First-principles data

| Crystal | Space group | System | Functional | Remark | Result |
|---|---|---|---|---|---|
| Ti$_{2}$PdIrSiGe | #4 | superlattice with 2/2 periodicity | DFT-r2SCAN | - | theoretical density 9.160 g/cm³; mean NN distance 2.499 Å; a-axis length 6.340 Å; b lattice parameter 7.421 Å; c lattice constant 7.630 Å; β (conventional cell) 90.03 ° |
| LaZnGa$_{2}$Ge | #107 | - | DFT-r2SCAN | - | theoretical density 6.857 g/cm³; mean NN distance 2.658 Å; a-axis length 4.483 Å; c lattice constant 10.04 Å; average distance d$_{avg}$ from Ga to the 8 nearest atoms 2.877 Å |
| LaAu$_{4}$In | #216 | - | DFT-r2SCAN | - | theoretical density 13.57 g/cm³; mean NN distance 2.979 Å; a-axis length 7.988 Å; average distance d$_{avg}$ from In to the 16 nearest atoms 3.348 Å |
| BaSrIn$_{2}$Sn$_{2}$H$_{2}$ | #6 | superlattice with 1/1 periodicity | DFT-HSE06 | - | theoretical density 5.576 g/cm³; mean NN distance 2.353 Å; a-axis length 5.359 Å; b lattice parameter 4.725 Å; c lattice constant 8.162 Å; β (conventional cell) 90.17 ° |
| Co$_{2}$Zn$_{2}$SnGe | #8 | superlattice with 2/2 periodicity | DFT-r2SCAN | - | theoretical density 7.819 g/cm³; mean NN distance 2.440 Å; a-axis length 8.365 Å; b lattice parameter 5.374 Å; c lattice constant 8.314 Å; β (conventional cell) 90.14 ° |
| TiAu$_{5}$ | #65 | - | DFT-r2SCAN | - | theoretical density 16.48 g/cm³; mean NN distance 2.828 Å; a-axis length 4.220 Å; b lattice parameter 12.41 Å; c lattice constant 3.974 Å; average distance d$_{avg}$ from Ti to the 12 nearest atoms 2.880 Å |
| NiPtO$_{4}$ | #164 | superlattice with 3/3 periodicity | r²SCAN+rVV10 | - | theoretical density 8.280 g/cm³; mean NN distance 1.958 Å; a-axis length 2.963 Å; c lattice constant 25.14 Å; average distance d$_{avg}$ from Ni to the 6 nearest atoms 1.916 Å; average distance d$_{avg}$ from Pt to the 6 nearest atoms 2.001 Å |
| Ti4Sn2CP | P-3m1 | 1 + 1 superlattice | DFT-r2SCAN | - | theoretical density 5.981 g/cm³; mean NN distance 2.438 Å; a-axis length 3.281 Å; c lattice constant 14.05 Å; average distance d$_{avg}$ from P to the 6 nearest atoms 2.375 Å; average distance d$_{avg}$ from C to the 6 nearest atoms 2.180 Å |
| Cs2MnCdBr6 | P-6m2 | 2 + 2 superlattice | DFT-HSE06 | not the ground state | theoretical density 4.261 g/cm³; mean NN distance 2.966 Å; a-axis length 7.812 Å; c lattice constant 13.46 Å; average distance d$_{avg}$ from Mn to the 6 nearest atoms 2.706 Å; average distance d$_{avg}$ from Cd to the 6 nearest atoms 2.786 Å |
| Ag2CuNiIn4 | P-6m2 | 1 + 1 superlattice | DFT-r2SCAN | - | theoretical density 8.820 g/cm³; mean NN distance 2.761 Å; a-axis length 3.165 Å; c lattice constant 17.30 Å; average distance d$_{avg}$ from Cu to the 6 nearest atoms 2.736 Å; average distance d$_{avg}$ from Ni to the 6 nearest atoms 2.640 Å |
| AgPN2 | I-42d | - | DFT-HSE06 | - | theoretical density 6.328 g/cm³; mean NN distance 1.826 Å; a-axis length 4.853 Å; c lattice constant 7.436 Å; average distance d$_{avg}$ from Ag to the 4 nearest atoms 2.395 Å |
| Ta$_{2}$Si$_{3}$ | #12 | - | DFT-r2SCAN | - | theoretical density 9.899 g/cm³; mean NN distance 2.578 Å; a-axis length 8.952 Å; b lattice parameter 3.540 Å; c lattice constant 6.310 Å; β (conventional cell) 131.5 ° |